Simulation summary

With DD-r2SCANH with spin-orbit coupling, we obtain for K2LiCuF4 in P4/mmm, no. 123 a theoretical electronic band gap of 6.85 eV.